Computed values

RPBE//rev-vdW-DF2 run on O-transfer step from adsorbed CCCHCHCHCHCHO to the Cu(111) surface, CCCHCHCHCHCHO* → CHCHCHCHCHCC* + O* (remark: not checked against measurements) finished: ΔEr (each adsorbed species calculated separately) = 0.59 eV
rev-vdW-DF2 run on the reaction Ti(C2H4)Br3* → TiBr3* + C2H4* on Al-terminated γ-TiAl(110) (remark: this method puts whole depositions too far uphill) finished: ΔEr (each adsorbed species calculated separately) = 0.45 eV
rev-vdW-DF2 on r2SCAN+rVV10 geometries run on porous organosilicate glass (SiCOH) with two methyl groups to three Si (modelled as Si27C18O45H54), reaction Si-CH3 + H2 → Si-H + CH4 of one molecule with one Si-CH3 bond, at one 1.84 Å bond picked for a low transition state, with the attacked Si bonded to 3 O and 1 C, and the leaving C to 3 H and 1 Si at angles of 109°, 111° and 112° to the bond (remark: the same calculation in r2SCAN+rVV10 missed its lab check on reaction energies; the glass is a bond-switching model) finished: overall reaction energy from the separated molecule and glass to the reacted glass and gaseous by-product (negative if exothermic) = -0.02 eV
rev-vdW-DF2//r2SCAN+rVV10 run on Si(111), with one H on each top Si atom, etch step F2(g) → F (on a further H) + F (on a further Si), with the surface's Si-H parted, which frees HF (the first reaction of F2 near the Si-Si back bond of (*Si)SiF3; once the site has reacted with 2 HF), 1.15 nm² cell (remark: not checked against measurements) finished: reaction energy with the separated reactants as the zero of energy = -6.62 eV
r2SCAN+rVV10//rev-vdW-DF2 run on the reaction cyclo[C(CC)CHCH(O)CHCHCH]* + O* → cyclo[C(CC)CCH(O)CHCHCH]* + OH* on Mo(111) (remark: not checked against measurements) finished: ΔEr (each adsorbed species calculated separately) = 0.26 eV
optB88-vdW//rev-vdW-DF2 run on reaction CH₂CH* → CH₂* + CH* on Si-terminated IrSi(011) (axes b < a < c) (remark: not checked against measurements) finished: ΔEr (each adsorbed species calculated separately) = 0.90 eV
RPBE//rev-vdW-DF2 run on CH₄(ads) → CH₃(ads) + H(ads) on Ni-terminated δ-Ni₂Si(100) (axes b < a < c) (remark: not checked against measurements) finished: ΔEr (each adsorbed species calculated separately) = 0.47 eV
RPBE//rev-vdW-DF2 run on elementary step CH₂OH* → HCHO* + H* at the Al/Ni-terminated (110) surface of NiAl (remark: not checked against measurements) finished: ΔEr (each adsorbed species calculated separately) = -0.28 eV
rev-vdW-DF2 run on reaction OH* → H* + O* on Si-terminated tetragonal MoSi2(112) precovered with 14.5 O per nm², 1.24 nm² of surface per periodic cell (remark: not checked against measurements; the surface itself rearranges; the layer rearranges into a lower form than its reference; the layer has a lower arrangement that the search missed; may include a further rebuilding of the surface) finished: ΔEr (each adsorbed species calculated separately) = -0.39 eV
optB88-vdW//rev-vdW-DF2 run on elementary step CH₃N* + * → CH₂N* + H* on Al₃Ta(110) with Al termination (remark: not checked against measurements) finished: ΔEr (each adsorbed species calculated separately) = 1.05 eV
rev-vdW-DF2 run on the reaction CCH2CH2C* + O* → CCH2CHC* + OH* on Ir(211) (remark: not checked against measurements) finished: ΔEr (each adsorbed species calculated separately) = 0.23 eV
rev-vdW-DF2 run on SiH₂N(C(CH₃)(NCH₃))(CH₃)* → Me-amd* + SiH₂* on the Ni/Si-terminated NiSi(111) surface, Me-amd: N,N'-dimethylacetamidinate (remark: not checked against measurements) finished: ΔEr (each adsorbed species calculated separately) = -0.07 eV
HSE06-D3(BJ)//r2SCAN+rVV10 run on amorphous SiO2 with 4.1 OH per nm², reaction PhPO3H2 → C6H6O3P* + H* (by O-H scission, opening one of the surface's Si-O bonds; PhPO3H2 = phenylphosphonic acid), 1.45 nm² cell (remark: not checked against measurements; one patch of a glass that a learned potential made; the slab has a lower form) finished: reaction energy from the separated reactants to the adsorbed products, with the surface annealed = -1.34 eV
rev-vdW-DF2//r2SCAN+rVV10 run on a-TiO₂ slab with 4.1 surface OH per nm², reaction C5H13O2Si* + H* → C3H8 + C2H6O2Si* at a full inhibitor layer of trimethoxy(propyl)silane (bound by Si(nPr)(OMe)3 + H* → SiC5H13O2* + CH4O; 2.0 per nm²), cell footprint 1.46 nm² (remark: r2SCAN+rVV10 missed its lab check on layers' densities and losses; one patch of a glass that a learned potential made; other bonds change too) finished: ΔE_rxn to the adsorbed products = -0.10 eV, energy of reaction to the separated products = 0.13 eV, desorption energy of the gaseous by-product = 0.23 eV
r2SCAN+rVV10 run on otherwise hydrogen-terminated Si(110) surface, reaction F* + H* → HF(g) (recombinative desorption) at two bonded surface atoms (Ge-F and Ge-H), cell cross-section 1.25 nm² parallel to the surface (remark: not checked against measurements) finished: reaction energy with products at infinite separation = 1.92 eV, ΔE(ads. products), pre-desorption reaction energy = 1.66 eV, desorption energy of the gaseous product = 0.26 eV
r2SCAN+rVV10//rev-vdW-DF2 run on the reaction Sc(C2H5)Cp2* → ScCp2* + C2H5* on Al/Sc-terminated Al3Sc(111) (remark: this method puts whole depositions too far uphill) finished: ΔEr (each adsorbed species calculated separately) = -0.54 eV
RPBE//rev-vdW-DF2 run on reaction Al(acac)Cl2* → AlCl2* + acac* on Al-terminated θ-CuAl2(001), acac: acetylacetonate (remark: this method puts whole depositions too far uphill; an adsorbate has partly split; the surface itself rearranges) finished: ΔEr (each adsorbed species calculated separately) = 0.18 eV
RPBE//rev-vdW-DF2 run on H-transfer step from adsorbed CH₃CNHCH₂ to the Ru(101̄5) surface, CH₃CNHCH₂* → CH₃CNHCH* + H* (remark: not checked against measurements) finished: ΔEr (each adsorbed species calculated separately) = 0.02 eV
r2SCAN+rVV10//rev-vdW-DF2 run on scission of SiCH₃* into CH₃* and Si* on an Si-terminated TaSi₂(101̄2) surface (remark: not checked against measurements) finished: ΔEr (each adsorbed species calculated separately) = 0.22 eV
RPBE//rev-vdW-DF2 run on NO* dissociation to N* and O* on the Co/Si-terminated CoSi₂(110) surface (remark: not checked against measurements) finished: ΔEr (each adsorbed species calculated separately) = -2.36 eV
rev-vdW-DF2//r2SCAN+rVV10 run on bare C54 TiSi₂(001) surface, reaction Ru(dmbd)(CO)3 → Ru(dmbd)(CO)2* + CO* (Ru(dmbd)(CO)3 = tricarbonyl(2,3-dimethylbutadiene)ruthenium), cell footprint 1.57 nm² (remark: not checked against measurements; other bonds change too; the slab has a lower form) finished: reaction energy before product desorption, relative to the separated reactants = -2.98 eV
r2SCAN+rVV10 run on bare W(110), reaction Hf(NEtMe)4 → C12H31HfN4* + H* (by C-H scission; Hf(NEtMe)4 = tetrakis(ethylmethylamido)hafnium) at a full inhibitor layer of bis(dimethylamino)dimethylsilane (bound by SiMe2(NMe2)2 → SiC4H12N* + C2H6N*; 1.3 per nm²), 1.48 nm² cell (remark: not checked against measurements; a product has no bond to the surface, and might desorb) finished: reaction energy before product desorption, relative to the separated reactants = -0.04 eV
r2SCAN+rVV10//rev-vdW-DF2 run on SiH₃* → SiH₂* + H* on the Si-terminated tetragonal WSi₂(112) surface (remark: not checked against measurements) finished: ΔEr (each adsorbed species calculated separately) = -0.56 eV
r2SCAN+rVV10//rev-vdW-DF2 run on the reaction RhH(PF3)4* → RhH(PF3)3* + PF3* on Si-terminated MnP-type RhSi(011) (axes b < a < c) (remark: this method puts whole depositions too far uphill) finished: ΔEr (each adsorbed species calculated separately) = -2.60 eV
r2SCAN+rVV10//rev-vdW-DF2 run on the reaction CoHCl* + H* → CoCl* + H2* on Co(0001) (remark: this method puts whole depositions too far uphill) finished: ΔEr (each adsorbed species calculated separately) = 0.67 eV
rev-vdW-DF2 run on reaction Ir(cyclo[C(CHCH3)CHCHCHCH])(cod)* → Ir(cod)* + cyclo[C(CHCH3)CHCHCHCH]* on Al/Ir-terminated IrAl(110), cod: 1,5-cyclooctadiene (remark: this method puts whole depositions too far uphill) finished: ΔEr (each adsorbed species calculated separately) = -0.98 eV
rev-vdW-DF2//r2SCAN+rVV10 run on NH₂/NH-terminated amorphous Si₃N₄ (4.3 NH₂/nm², 4.3 NH/nm²), reaction N-H* + SiH(NMe2)3 → N-Si(NMe2)3* + H2 (SiH(NMe2)3 = tris(dimethylamino)silane), cell footprint 1.16 nm² (remark: not checked against measurements; its edge-sharing tetrahedra may be unusually reactive; one patch of a glass that a learned potential made; the slab has a lower form) finished: reaction energy before product desorption, relative to the separated reactants = -1.00 eV, overall reaction energy, separated reactants to separated products = -1.03 eV
optB88-vdW//r2SCAN+rVV10 run on native cobalt oxide, modelled as wurtzite CoO(0001) with 5.7 bridging OH/nm², reaction [C6H6N]* + HfCl4 → Cl* + [C6H6N]HfCl3* at a full inhibitor layer of aniline (bound by aniline + OH* → C6H6N* + H2O; 3.6 per nm²), less one molecule per cell,, cell footprint 1.40 nm² (remark: not checked against measurements; this method nearly closes the oxide's gap) finished: reaction energy before product desorption, relative to the separated reactants = -2.04 eV, overall reaction energy, separated reactants to separated products = 0.02 eV
r2SCAN+rVV10 run on a-Al₂O₃ slab with 7.2 surface OH per nm², reaction [C2H5O]* + Mo(NtBu)2(NMe2)2 → NMe2* + [C2H5O]Mo(NtBu)2(NMe2) (Mo(NtBu)2(NMe2)2 = bis(tert-butylimido)bis(dimethylamido)molybdenum) at a full inhibitor layer of ethanol (bound by EtOH + OH* → C2H5O* + H2O; 5.4 per nm²), less one molecule per cell,, cell footprint 1.11 nm² (remark: not checked against measurements; one patch of a glass that a learned potential made; the slab has a lower form) finished: overall reaction energy, separated reactants to separated products = 0.39 eV
optB88-vdW//r2SCAN+rVV10 run on bare TiN(100) surface, reaction [C6H13S]* + MoCl5 → Cl* + [C6H13S]MoCl4 at a full inhibitor layer of hexanethiol (bound by HexSH → C6H13S* + ½ H2; 5.6 per nm²), cell footprint 1.78 nm² (remark: not checked against measurements) finished: overall reaction energy, separated reactants to separated products = 0.65 eV
RPBE//rev-vdW-DF2 run on O-transfer step from adsorbed O₃ to the Pt(111) surface, O₃* → O₂* + O* (remark: not checked against measurements) finished: ΔEr (each adsorbed species calculated separately) = -1.30 eV
rev-vdW-DF2 on r2SCAN+rVV10 geometries run on amorphous SiC:H dielectric whose H atomic fraction is 42% (represented by Si₄₀C₄₄H₆₀), reaction Si-Si + HCl → Si-Cl + H-Si of one molecule with one Si-Si bond, averaged over 3 representative bonds (remark: the same calculation in r2SCAN+rVV10 missed its lab check on reaction energies; the glass is a bond-switching model; many such bonds gave no path) finished: reaction energy relative to the gas-phase molecule and the pristine glass (negative = exothermic) = 0.18 eV